1. ferroelectric o-phase (Pca21) Hf0.5Zr0.5O2 (001) layer between two grounded Mo (110) contacts, 8 cation planes thick, ordered alloy, bcc Mo strained to fit the film, abrupt single-domain model, polarization counted from cubic fluorite, with 1 O added for each outermost cation at its top interface: PBEsol on r2SCAN+rVV10 geometries (remark: not checked against measurements) shift in the average of the top and bottom electron barriers on switching the polarization from down to up -0.06 eV, areal energy difference ΔE/A (polarised up minus polarised down) -0.31 J/m²
2. ferroelectric o-phase (Pca21) Hf0.5Zr0.5O2 (001) layer between two grounded W (110) contacts, 8 cation planes thick, ordered alloy, bcc W strained to fit the film, abrupt single-domain model, polarization counted from cubic fluorite, with 1/6 O removed for each outermost cation at its top interface: r2SCAN+rVV10 (remark: not checked against measurements) shift in the average of the top and bottom electron barriers on switching the polarization from down to up -0.05 eV, areal energy difference ΔE/A (polarised up minus polarised down) 0.09 J/m², first-order estimate of the voltage applied to the top electrode for equal stability of both polarities -0.07 V